{"formula": "interfacial diffusion of Pd at the Ir(111)/α-quartz SiO2(0001) coincidence interface with O termination", "case": "near-coincidence 13:4 cell, rotated through 13.9°, SiO2 layer under -0.4% and -0.4% in-plane strain", "xc": "DFT-PBEsol", "remark": "the same calculation in r2SCAN missed its lab check; an idealized interface", "energy penalty for substitutional occupancy by Pd relative to its most stable state there [eV]": 0.00, "substitutional palladium–iridium vacancy pair energy relative to the most stable palladium state there [eV]": 0.16, "E(Pd interstitial or interstitialcy) − E(most stable Pd state there) [eV]": 0.45}